Relaxed structures from a DFT study of these cases:
- a Ga dangling bond (backed by three N) with Ge in place of the Ga near the interface of Si3N4 on the polar faces of Al0.25Ga0.75N
- a Ga dangling bond (backed by three N) near the interface of Si3N4 on the polar faces of Al0.25Ga0.75N

They can include metastable forms and reference structures, such as a clean host or a free molecule. Learned potentials proposed many of the starting structures, and made any amorphous part.

A periodic cell (Al20Ga54GeH20N146Si50, charge -1, net moment 1 μB), relaxed in HSE06:
291
Lattice="11.4786 0 0 -0.4415 11.4701 0 -0.3003 -0.2072 23.7841" pbc="T T T"
H 7.288 10.332 0.019
N 10.199 1.199 0.476
N 0.042 6.629 0.531
N 9.174 4.405 0.675
N 6.993 1.981 0.795
N 3.832 2.715 0.824
N 0.752 3.521 0.832
N 6.092 5.027 0.755
N 2.123 8.902 0.841
N 10.564 9.683 0.825
N 4.307 11.076 0.77
N 8.307 7.374 0.915
N 5.245 8.043 0.909
N 1.636 0.417 0.954
N 3.102 5.809 0.953
N 7.472 10.424 1.005
Ga 8.744 2.498 1.243
Ga 10.142 7.858 1.33
Al 9.253 10.972 1.319
Ga 6.537 0.278 1.422
Ga 3.364 0.895 1.431
Al 0.406 1.68 1.356
Ga 5.688 3.193 1.391
Ga 2.581 4.097 1.449
Ga 10.953 4.872 1.39
Ga 7.835 5.574 1.435
Al 4.766 6.269 1.447
Ga 1.789 7.052 1.37
Al 0.839 10.191 1.421
Ga 6.989 8.634 1.54
Ga 3.901 9.33 1.492
N 8.792 2.522 3.249
N 9.229 10.944 3.234
N 0.358 1.763 3.269
N 5.663 3.33 3.348
N 10.965 4.853 3.302
N 10.104 7.847 3.289
N 0.862 10.081 3.326
N 6.528 0.213 3.367
N 3.494 0.963 3.376
N 2.576 4.062 3.396
N 7.827 5.554 3.359
N 4.827 6.336 3.367
N 1.734 7.119 3.365
N 6.949 8.621 3.446
N 3.898 9.328 3.414
Ga 1.688 0.454 3.915
Ga 10.098 1.25 3.942
Ga 6.998 2.022 3.928
Ga 9.204 4.294 3.949
Al 3.042 5.836 3.918
Ga 10.548 9.654 3.932
Ga 3.905 2.764 3.984
Ga 0.805 3.529 3.963
Al 6.089 5.064 3.972
Ga -0.032 6.614 3.991
Ga 8.332 7.349 3.974
Al 5.216 8.087 4.011
Al 2.14 8.861 3.996
Ga 7.453 10.443 3.97
Ga 4.345 11.151 4.032
N 2.998 5.855 5.842
N 1.694 0.472 5.883
N 10.096 1.241 5.89
N 6.987 1.972 5.895
N 3.897 2.765 5.919
N 0.776 3.557 5.914
N 9.254 4.311 5.896
N 6.107 5.056 5.855
N -0.031 6.57 5.938
N 8.337 7.374 5.906
N 5.193 8.146 5.886
N 2.166 8.863 5.893
N 10.537 9.662 5.878
N 7.423 10.469 5.918
N 4.37 11.143 5.976
Al 6.547 0.229 6.535
Ga 8.759 2.511 6.519
Ga 5.668 3.271 6.54
Ga 2.572 4.062 6.525
Al 10.984 4.813 6.526
Ga 7.876 5.572 6.496
Ga 4.772 6.338 6.513
Al 1.723 7.107 6.493
Ga 10.114 7.886 6.537
Ga 6.976 8.657 6.506
Al 3.895 9.382 6.525
Ga 0.834 10.158 6.55
Ga 9.212 10.929 6.545
Ga 3.454 0.979 6.558
Ga 0.386 1.75 6.557
N 6.535 0.238 8.432
N 10.992 4.805 8.418
N 7.832 5.574 8.424
N 1.726 7.112 8.379
N 6.947 8.645 8.443
N 3.921 9.358 8.411
N 3.422 1.022 8.502
N 0.418 1.717 8.518
N 8.753 2.517 8.456
N 5.63 3.304 8.491
N 2.615 4.019 8.48
N 4.822 6.347 8.462
N 10.107 7.927 8.474
N 0.849 10.205 8.514
N 9.214 10.93 8.489
Ga 9.196 4.325 9.034
Al 6.103 5.065 9.041
Ga -0.037 6.619 9.031
Ga 8.313 7.379 9.024
Al 5.221 8.122 9.034
Ga 10.089 1.251 9.112
Ga 6.973 2.017 9.116
Al 3.898 2.762 9.122
Ga 0.847 3.53 9.134
Ga 3.024 5.829 9.091
Ga 2.16 8.876 9.117
Ga 7.425 10.431 9.086
Ga 4.302 11.17 9.078
Al 1.729 0.473 9.164
Ga 10.563 9.712 9.197
N 6.122 5.069 10.907
N 8.345 7.407 10.93
N 5.21 8.144 10.916
N 10.067 1.311 11.048
N 3.899 2.749 11.013
N 9.19 4.329 10.956
N 2.965 5.855 11.027
N -0.016 6.657 10.952
N 7.434 10.436 11.033
N 4.238 11.114 11.005
N 1.698 0.471 11.063
N 7.027 2.001 11.08
N 0.819 3.511 11.123
N 2.186 8.827 11.083
N 10.56 9.769 11.209
Ga 10.968 4.877 11.529
Ga 6.457 0.181 11.621
Al 0.36 1.717 11.636
Al 8.778 2.59 11.584
Ga 7.847 5.641 11.58
Ga 4.78 6.325 11.554
Ga 10.101 7.916 11.614
Ga 6.986 8.63 11.576
Al 3.93 9.323 11.622
Ga 5.67 3.3 11.668
Al 1.677 7.085 11.68
Ga 2.613 4.066 11.791
Ga 9.13 11.043 11.761
Ga 0.949 10.143 11.864
Ge 3.468 1.002 11.977
H 0.249 1.492 13.212
N 8.959 2.937 13.389
N 4.908 6.259 13.449
N 5.67 11.23 13.425
N 10.802 5.199 13.456
N 8.083 5.774 13.492
N 1.394 7.164 13.55
N 9.993 7.814 13.506
N 6.995 8.309 13.466
N 5.647 3.518 13.574
N 4.04 8.777 13.574
N 2.948 4.315 13.658
N 9.043 -0.027 13.794
N 1.543 9.829 13.822
H 6.599 3.716 13.866
H -0.013 4.53 13.876
Si 9.153 4.561 13.925
H 4.226 9.725 13.937
Si 8.394 7.41 14.012
Si 5.468 7.711 14.046
Si -0.209 6.838 14.117
Si 4.57 4.75 14.162
H 0.453 2.63 14.3
Si 2.385 8.36 14.315
H 9.352 10.968 14.34
Si 5.494 1.131 14.408
Si 6.979 11.105 14.488
Si 8.801 1.697 14.551
N 0.561 3.37 15.003
N 7.22 1.308 15.072
Si 2.195 3.877 15.111
Si 0.886 10.594 15.126
N 1.507 0.79 15.405
N 9.21 4.317 15.592
N 10.664 10.629 15.554
N 3.368 2.691 15.692
N 8.466 7.829 15.727
N 4.608 0.308 15.831
N 10.075 1.821 15.763
N 5.686 7.652 15.76
N 6.617 10.15 15.842
N 4.679 4.833 15.923
N -0.381 6.776 15.873
Si 10.614 3.438 16.009
N 2.811 8.046 16.01
Si -0.119 0.794 16.141
Si 3.026 1.134 16.16
H 9.064 5.109 16.2
N 1.943 5.221 16.262
Si 7.041 8.559 16.316
Si 4.546 3.318 16.781
Si 9.813 7.567 16.754
Si 4.37 7.894 16.76
N 1.287 10.009 16.767
Si 5.258 10.796 16.814
H 6.376 1.968 16.861
Si 0.492 5.724 17.004
Si 3.442 5.359 17.051
Si -0.363 10.186 17.167
N 5.686 2.313 17.536
N 11.057 4.19 17.462
Si 2.516 9.141 17.455
N 4.26 9.503 17.456
H 6.807 6.043 17.706
N 2.584 1.331 17.803
N 10.306 8.897 17.804
N -0.156 0.301 17.873
N 9.403 6.418 17.949
N 6.848 0.09 18.048
N 3.525 3.968 18.042
N 4.044 6.668 17.957
N 7.096 8.732 18.033
H 1.998 0.612 18.195
N 0.603 6.721 18.444
H 8.752 2.122 18.498
Si 7.932 5.984 18.654
Si 7.371 10.333 18.741
Si 2.68 2.715 18.784
Si 10.058 3.873 18.898
Si 5.908 1.265 18.986
N 9.638 2.192 18.99
N 8.353 4.417 19.195
Si 10.568 6.495 19.23
N 2.099 8.825 19.197
Si 10.356 0.669 19.284
N 8.975 10.651 19.374
Si 10.11 9.28 19.499
Si 6.497 8.1 19.585
Si 4.267 6.26 19.67
N 4.978 -0.073 19.813
N 1.3 3.017 19.817
Si 1.601 7.245 19.788
N 10.926 4.958 19.933
N 3.796 2.289 19.995
N 5.422 4.896 20.032
N 2.559 5.838 20.129
N 7.498 6.838 20.116
N 4.891 7.901 20.136
N 6.387 2.476 20.203
N 9.899 7.755 20.178
N 6.634 9.732 20.18
Si 7.101 4.042 20.285
N 2.136 0.301 20.371
Si 1.717 10.046 20.431
Si 1.123 4.64 20.462
N -0.029 9.873 20.458
Si 4.891 3.356 20.603
Si 3.769 0.724 20.652
Si 4.782 9.729 20.65
Si 1.13 1.59 20.9
N 10.988 0.926 21.003
H -0.384 10.691 20.966
Si 8.693 7.357 21.323
N 0.698 7.346 21.404
H 0.156 8.209 21.354
N 3.142 9.874 21.525
Si 7.262 10.073 21.771
N 8.376 0.259 22.028
N 7.348 4.303 22.028
N 0.771 4.815 22.179
N 9.545 6.014 22.217
N 8.2 8.724 22.182
H 7.571 0.807 22.346
N 4.066 0.93 22.332
N 4.513 3.632 22.264
N 5.532 10.138 22.26
Si 9.812 1.243 22.377
N 1.666 2.288 22.392
N 10.106 3.022 22.384
H 5.471 6.131 22.384
Si -0.168 6.226 22.491
Si 8.956 4.392 22.684
Si 5.765 4.74 22.782
Si 4.053 10.82 22.803
Si 3.422 2.405 22.886
Si 0.367 3.338 22.892
H 1.893 8.683 23.605
H 10.214 9.458 23.587
H 7.955 7.338 23.691
H 4.975 7.891 23.674

A periodic cell (Al20Ga54GeH20N146Si50, charge -2), relaxed in HSE06:
291
Lattice="11.4786 0 0 -0.4415 11.4701 0 -0.3003 -0.2072 23.7841" pbc="T T T"
H 7.278 10.33 0.017
N 10.198 1.197 0.475
N 0.042 6.625 0.53
N 9.172 4.403 0.674
N 6.99 1.979 0.792
N 3.831 2.713 0.82
N 0.752 3.518 0.83
N 6.091 5.024 0.754
N 2.122 8.9 0.839
N 10.562 9.68 0.822
N 4.305 11.073 0.768
N 3.102 5.807 0.948
N 8.305 7.372 0.914
N 5.244 8.041 0.907
N 1.635 0.415 0.95
N 7.468 10.422 1.002
Ga 8.741 2.496 1.243
Ga 10.141 7.855 1.329
Al 9.249 10.969 1.316
Ga 6.535 0.276 1.424
Ga 3.362 0.894 1.429
Al 0.405 1.677 1.356
Ga 5.686 3.191 1.391
Ga 2.581 4.095 1.448
Ga 10.952 4.869 1.388
Ga 7.833 5.572 1.436
Al 4.765 6.267 1.447
Ga 1.789 7.049 1.371
Al 0.838 10.19 1.42
Ga 6.987 8.633 1.541
Ga 3.9 9.329 1.492
N 8.788 2.522 3.246
N 9.224 10.942 3.228
N 0.357 1.763 3.267
N 5.66 3.329 3.347
N 10.963 4.852 3.299
N 10.102 7.845 3.285
N 0.861 10.079 3.323
N 6.524 0.213 3.366
N 3.493 0.962 3.372
N 2.576 4.062 3.392
N 7.823 5.553 3.358
N 4.825 6.335 3.367
N 1.733 7.117 3.363
N 6.946 8.62 3.445
N 3.896 9.328 3.412
Ga 1.687 0.453 3.918
Ga 10.094 1.25 3.939
Ga 6.994 2.022 3.935
Al 3.04 5.834 3.925
Ga 10.544 9.652 3.929
Ga 3.903 2.763 3.989
Ga 0.805 3.529 3.964
Ga 9.202 4.292 3.952
Al 6.086 5.062 3.977
Ga -0.034 6.613 3.993
Ga 8.329 7.348 3.977
Al 5.213 8.087 4.015
Al 2.14 8.859 3.997
Ga 7.449 10.443 3.975
Ga 4.342 11.152 4.038
N 2.996 5.852 5.845
N 1.692 0.472 5.879
N 10.089 1.241 5.881
N 6.981 1.973 5.897
N 3.894 2.763 5.921
N 0.777 3.561 5.91
N 9.251 4.311 5.894
N 6.103 5.055 5.857
N -0.032 6.571 5.936
N 8.333 7.373 5.904
N 5.188 8.148 5.887
N 2.168 8.861 5.889
N 10.531 9.66 5.869
N 7.417 10.471 5.918
N 4.365 11.145 5.977
Al 6.54 0.231 6.548
Ga 8.754 2.51 6.525
Ga 2.573 4.058 6.541
Al 10.983 4.814 6.529
Ga 7.872 5.571 6.502
Ga 4.77 6.34 6.523
Al 1.723 7.106 6.499
Ga 10.11 7.886 6.542
Ga 6.972 8.658 6.512
Al 3.893 9.387 6.538
Ga 0.83 10.153 6.546
Ga 9.21 10.93 6.545
Ga 3.449 0.981 6.576
Ga 0.379 1.753 6.551
Ga 5.662 3.271 6.557
N 6.526 0.244 8.441
N 10.991 4.808 8.416
N 7.828 5.573 8.424
N 1.726 7.113 8.381
N 6.943 8.645 8.443
N 3.92 9.37 8.421
N 3.41 1.025 8.514
N 0.405 1.727 8.494
N 8.746 2.519 8.455
N 5.623 3.305 8.502
N 2.619 4.015 8.493
N 4.819 6.354 8.466
N 10.102 7.924 8.472
N 0.843 10.191 8.493
N 9.214 10.931 8.48
Ga 9.195 4.325 9.038
Ga -0.039 6.62 9.037
Ga 8.309 7.38 9.032
Al 5.217 8.131 9.049
Ga 10.087 1.251 9.115
Ga 6.968 2.021 9.141
Ga 0.845 3.525 9.14
Al 6.097 5.068 9.057
Ga 3.022 5.828 9.102
Ga 2.158 8.88 9.128
Ga 7.424 10.435 9.089
Ga 4.29 11.185 9.119
Al 1.698 0.465 9.161
Al 3.898 2.755 9.168
Ga 10.561 9.713 9.205
N 6.12 5.085 10.913
N 8.34 7.406 10.934
N 5.207 8.162 10.927
N 1.576 0.433 11
N 10.049 1.313 11.041
N 9.192 4.333 10.955
N 2.962 5.856 11.03
N -0.014 6.655 10.956
N 7.447 10.434 11.018
N 4.242 11.139 11.043
N 7.03 2.007 11.098
N 3.921 2.758 11.06
N 0.819 3.506 11.121
N 2.191 8.832 11.088
N 10.545 9.745 11.204
Ga 10.974 4.872 11.529
Ga 6.469 0.177 11.645
Al 0.351 1.698 11.627
Al 8.779 2.591 11.588
Ga 7.844 5.643 11.577
Ga 4.778 6.339 11.566
Ga 10.096 7.909 11.619
Ga 6.987 8.643 11.588
Al 3.935 9.351 11.648
Ga 5.681 3.301 11.746
Al 1.681 7.091 11.685
Ga 2.616 4.062 11.801
Ga 0.941 10.164 11.842
Ga 9.136 11.038 11.76
Ge 3.492 1.036 12.112
H 0.236 1.503 13.21
N 9.005 2.927 13.385
N 5.743 11.045 13.407
N 10.816 5.195 13.457
N 8.096 5.757 13.491
N 4.826 6.337 13.461
N 9.993 7.803 13.513
N 7.005 8.286 13.471
N 5.736 3.728 13.585
N 1.397 7.161 13.555
N 4.027 8.817 13.595
N 2.941 4.327 13.666
N 9.086 -0.052 13.78
H 6.627 4.18 13.775
N 1.527 9.82 13.826
H 0.003 4.527 13.875
Si 9.171 4.545 13.923
Si 8.395 7.393 14.017
H 4.202 9.766 13.955
Si -0.204 6.834 14.118
Si 5.457 7.755 14.051
Si 5.475 1.052 14.224
Si 4.557 4.809 14.16
H 0.454 2.626 14.299
Si 2.384 8.363 14.317
H 9.401 10.955 14.322
Si 8.806 1.674 14.527
Si 7.016 11.068 14.486
N 7.226 1.266 15.002
N 0.564 3.359 15.011
Si 2.2 3.868 15.114
Si 0.891 10.591 15.13
N 1.514 0.786 15.413
N 9.218 4.315 15.591
N 10.67 10.625 15.565
N 3.375 2.686 15.683
N 8.468 7.81 15.735
N 4.602 0.267 15.791
N 10.072 1.81 15.768
N 5.687 7.655 15.767
N 4.661 4.857 15.928
N -0.377 6.771 15.878
N 6.649 10.141 15.867
Si 10.613 3.426 16.007
N 2.811 8.042 16.018
Si -0.113 0.793 16.139
Si 3.055 1.119 16.141
H 9.077 5.113 16.191
N 1.937 5.208 16.278
Si 7.047 8.549 16.325
H 6.346 1.931 16.808
Si 4.555 3.322 16.753
Si 9.818 7.562 16.756
Si 4.371 7.889 16.765
N 1.291 10.007 16.778
Si 5.256 10.793 16.783
Si 0.488 5.714 17.007
Si 3.437 5.355 17.062
Si -0.356 10.185 17.173
N 5.69 2.3 17.505
N 11.051 4.182 17.465
Si 2.525 9.141 17.454
N 4.27 9.496 17.468
H 6.805 6.042 17.712
N 2.613 1.317 17.796
N 10.311 8.893 17.808
N -0.15 0.3 17.881
N 6.852 0.085 18.041
N 3.54 3.957 18.041
N 9.405 6.417 17.955
N 4.038 6.667 17.969
N 7.107 8.715 18.045
H 2.019 0.598 18.177
H 8.765 2.112 18.465
N 0.602 6.711 18.451
Si 7.933 5.984 18.655
Si 7.37 10.327 18.733
Si 2.687 2.704 18.77
Si 10.055 3.866 18.896
Si 5.916 1.262 18.961
N 9.629 2.185 18.994
N 8.351 4.416 19.196
Si 10.568 6.489 19.234
N 2.1 8.82 19.202
Si 10.355 0.664 19.281
N 8.975 10.646 19.377
Si 10.111 9.276 19.499
Si 6.499 8.096 19.59
Si 4.267 6.262 19.673
N 4.981 -0.068 19.812
N 1.296 3.011 19.804
Si 1.602 7.24 19.787
N 10.921 4.95 19.937
N 3.776 2.294 20.013
N 5.422 4.899 20.038
N 2.558 5.832 20.133
N 7.499 6.832 20.124
N 4.894 7.899 20.146
N 6.377 2.478 20.185
N 9.901 7.752 20.183
N 6.633 9.732 20.18
Si 7.097 4.04 20.279
N 2.137 0.296 20.371
Si 1.718 10.041 20.431
Si 1.122 4.633 20.455
N -0.028 9.868 20.465
Si 3.771 0.724 20.648
Si 4.885 3.356 20.596
Si 4.785 9.733 20.645
Si 1.132 1.589 20.891
N 10.989 0.925 21.003
H -0.383 10.689 20.968
Si 8.693 7.354 21.324
N 0.699 7.343 21.409
H 0.159 8.206 21.357
N 3.145 9.872 21.526
Si 7.263 10.073 21.768
N 8.378 0.257 22.029
N 7.348 4.294 22.026
N 0.77 4.81 22.176
N 9.544 6.011 22.219
N 8.2 8.723 22.184
N 4.066 0.927 22.332
N 4.516 3.63 22.263
N 5.534 10.139 22.26
H 7.575 0.801 22.359
Si 9.815 1.242 22.372
N 1.665 2.286 22.386
N 10.106 3.019 22.385
H 5.478 6.128 22.386
Si -0.167 6.221 22.488
Si 8.956 4.388 22.682
Si 5.767 4.735 22.779
Si 4.054 10.818 22.8
Si 3.422 2.403 22.88
Si 0.367 3.334 22.889
H 1.892 8.68 23.603
H 10.213 9.455 23.584
H 7.951 7.337 23.69
H 4.974 7.889 23.672
